{"formula": "Y2Zr3Si4", "sg": "P4_12_12, No. 92", "xc": "r²SCAN", "atomic volume [Å3/atom]": 20.2}